{"compound": "4-layer GaSe with AbbA BccB CaaC AccA stacking", "system": "stacking written from the bottom layer up, anion sites capitalized", "method": "HSE06 on r2SCAN+rVV10 geometries", "remark": "not checked against measurements", "valence-band maximum (VBM) aligned to the vacuum above the slab (at a fraction 0.08 of the Γ→M line) [eV]": -5.741, "contribution of layer 1 from the bottom to the valence band maximum [%]": 13, "contribution of layer 2 from the bottom to the valence band maximum [%]": 36, "contribution of layer 3 from the bottom to the valence band maximum [%]": 37, "contribution of layer 4 from the bottom to the valence band maximum [%]": 14, "Γ-valley conduction band edge E_c relative to the vacuum level on the upper side [eV]": -3.615}
{"compound": "6-layer stack of WS2 in AbA BcB CaC AbA BcB AbA stacking", "system": "stacking written from the bottom layer up, anion sites capitalized", "method": "optB86b-vdW", "remark": "not checked against measurements", "valence-band maximum (VBM) vs. vacuum above the slab [eV]": -5.316, "E_CBM w.r.t. the vacuum above the top surface [eV]": -4.292}
{"compound": "antiparallel (AP) GaSe-type AlS on PtS2, stacked AbC AccA from bottom to top", "system": "sites labeled bottom to top, uppercase for anions and lowercase for cations, strained to the same lattice parameter", "method": "HSE06 on r2SCAN+rVV10 geometries", "remark": "not checked against measurements", "VBM energy at 0.27 of the way from Γ to K, with the vacuum level above the slab set to zero [eV]": -6.507, "contribution of layer 1 from the bottom to the valence band maximum [%]": 50, "contribution of layer 2 from the bottom to the valence band maximum [%]": 50, "conduction band edge position E_c relative to the upper vacuum level, at 0.46 of the way from the zone center to M [eV]": -4.215, "fraction of the CBM state localized on layer 1 from the bottom [%]": 98, "fraction of the CBM state localized on layer 2 from the bottom [%]": 2}
{"compound": "bilayer of GaSe-type GaInS2 (S-In-Ga-S from the bottom) on HfSe2 in AbC AbbA stacking", "system": "sites labeled bottom to top, uppercase for anions and lowercase for cations, strained to the same lattice parameter", "method": "HSE06 on r2SCAN+rVV10 geometries", "remark": "not checked against measurements", "valence-band maximum (VBM) at Γ vs. vacuum above the slab [eV]": -5.656, "contribution of layer 1 from the bottom to the valence band maximum [%]": 100, "contribution of layer 2 from the bottom to the valence band maximum [%]": 0.00, "CB edge position (M point) vs. top vacuum level [eV]": -4.456, "fraction of the CBM state localized on layer 1 from the bottom [%]": 99, "fraction of the CBM state localized on layer 2 from the bottom [%]": 1}
{"compound": "heterobilayer of HfSSe over GaSe, AbbA CbA stacked, with the HfSSe layer's Se, Hf and S planes in that order going up", "system": "sites labeled bottom to top, uppercase for anions and lowercase for cations, strained to the same lattice parameter", "method": "LDA", "remark": "not checked against measurements", "valence-band maximum (VBM) vs. vacuum above the slab [eV]": -5.834, "E_CBM w.r.t. the vacuum above the top surface [eV]": -5.258}
{"compound": "bilayer of MoSiGeN4 (N-Ge-N-Mo-N-Si-N from the bottom) on WSi2N4 in AbBcBbA BaAcAaB stacking", "system": "sites labeled bottom to top, uppercase for anions and lowercase for cations, strained to the same lattice parameter", "method": "optB86b-vdW", "remark": "not checked against measurements", "valence-band maximum (VBM) vs. vacuum above the slab [eV]": -4.604, "E_CBM w.r.t. the vacuum above the top surface [eV]": -3.910}
{"compound": "a bilayer of PtSSe (S-Pt-Se from the bottom) on PtSe2 in AbC AcB stacking", "system": "sites lettered from the bottom, anions in capitals, strained to a common lattice", "method": "LDA", "remark": "not checked against measurements", "valence-band maximum (VBM) vs. vacuum above the slab [eV]": -4.844, "E_CBM w.r.t. the vacuum above the top surface [eV]": -4.439}